DFT results

Formula & Symmetry & Case & Theory & Remark & Result \\
\hline
monoclinic Sc4GeCBi & P21/m, monoclinic & neutral Ge self-interstitial, 28 atoms per supercell & DFT-PBEsol & - & density of states within about 0.4 eV of the Fermi level 0.508 states/eV per atom \\
ZrW2MoS8 & Cm & neutral W vacancy, 24-atom cell & r2SCAN+SOC & doubtful: the average over energy may be far from the value at the Fermi level itself, and can even change the other way & density of states within about 0.4 eV of the Fermi level 0.390 states/eV per atom \\
L12 Ni3Fe & Pm-3m & Re substituting for Ni, 1 in 24 & DFT-PBEsol & - & density of states within about 0.4 eV of the Fermi level 0.945 states/eV per atom; spin polarisation near the Fermi level -50.39 %; largest spin moment on one atom 2.861 μB \\
Heusler TiCu2Al & - & Re at the Cu position, with 25% rhenium & DFT-HSE06 & - & density of states within about 0.4 eV of the Fermi level 0.389 states/eV per atom \\